Simulation summary

Task: estimate the rev-vdW-DF2 result for BHI2 on the (111) surface of molybdenum (remark: some starts fell apart, so it may be short-lived).
Answer: nearest surface Mo distance from adsorbate I 2.87 Å, longest iodine-boron bond length in the adsorbate 2.18 Å and internal B-H bond length of the adsorbate 1.19 Å